Calculated properties

compound & space group & case & lab value & functional & remark & result \\
\hline
CaC2-type C$_{2}$Lu(100) surface & I4/mmm & 5.3 Å film & - & revPBE+D3(BJ) & - & mean density of states in a window of roughly ±0.2 eV centred on E$_{F}$ 0.314 states/eV per atom \\
B2 HfOs(110) surface & - & 9.1 Å film & - & PBE & - & mean density of states in a window of roughly ±0.2 eV centred on E$_{F}$ 0.626 states/eV per atom \\
RuCuAl2 & Cmme & (110) surface, 4.3 Å film & - & r2SCAN & - & mean density of states in a window of roughly ±0.2 eV centred on E$_{F}$ 0.464 states/eV per atom \\
Al & - & (111) film, about 12 Å thick, with Sn for the outermost Al & - & LDA & doubtful: the k-mesh, or the interpolation on it, may be too coarse & mean density of states in a window of roughly ±0.2 eV centred on E$_{F}$ 0.422 states/eV per atom \\
Ni$_{2}$ScSi$_{2}$ & I4/mmm & - & - & PBE & - & mean density of states in a window of roughly ±0.2 eV centred on E$_{F}$ 0.695 states/eV per atom \\
FePd & R-3m & - & FePd (P4/mmm): ordered moment = 2.9 μB (for Fe, neutron diffraction) & PBEsol & - & mean density of states in a window of roughly ±0.2 eV centred on E$_{F}$ 0.862 states/eV per atom; average Fermi velocity 3.838 10⁵ m/s; electron spin polarization in an energy window around E$_{F}$ -67.67 %; largest local spin magnetic moment μ$_{spin}$ 2.937 Bohr magnetons \\
H$_{2}$Ti & - & (111)-oriented film, about 10 Å thick & - & LDA & - & mean density of states in a window of roughly ±0.2 eV centred on E$_{F}$ 0.769 states/eV per atom \\
MoTaW & - & (100)-oriented film, about 8 Å thick (on the ordered crystal's own axes), with Re for the outermost Mo & - & WC & - & mean density of states in a window of roughly ±0.2 eV centred on E$_{F}$ 1.001 states/eV per atom \\
AsPRu$_{2}$(100) surface & Pmn2$_{1}$ & 8.0 Å film & - & PBE & - & mean density of states in a window of roughly ±0.2 eV centred on E$_{F}$ 0.642 states/eV per atom \\
CoCuSn$_{2}$ & P$\bar{3}$m1 & - & - & r2SCAN & - & mean density of states in a window of roughly ±0.2 eV centred on E$_{F}$ 0.578 states/eV per atom; average Fermi velocity 5.956 10⁵ m/s \\
CoGeNiSi(100) surface & P2$_{1}$ & 13.5 Å film & - & r2SCAN & - & mean density of states in a window of roughly ±0.2 eV centred on E$_{F}$ 0.406 states/eV per atom \\
MoSi$_{4}$W(100) surface & Cmmm & 9.0 Å film & - & LDA & - & mean density of states in a window of roughly ±0.2 eV centred on E$_{F}$ 0.451 states/eV per atom \\